DFT results

purple gold in Fm-3m, cubic, nickel impurity atoms dissolved, rich limits set by the pure elements or spontaneous vacancies, ignoring other compounds; RPBE on r²SCAN geometries (remark: the same calculation in r2SCAN missed its lab check; this route is in doubt); activation energy for Al-vacancy-mediated diffusion at equilibrium under Au-rich conditions, referenced to the most stable site 1.93 eV; activation energy for Al-vacancy-mediated diffusion at equilibrium under Al-rich conditions, referenced to the most stable site 4.44 eV